According to PET-OMAD-S (machine-learned potential), tetragonal Ta2SiC [P4/mmm, No. 123] has an elastic tensor component C44 of 46.37 GPa, a Poisson's ratio from the Hill-averaged bulk and shear moduli of 0.320, a longitudinal sound speed in the polycrystalline material of 5.302 km s⁻¹, a transverse wave speed cT in a polycrystalline solid of 2.727 km s⁻¹ and a Debye temperature from elastic constants of 379.1 K.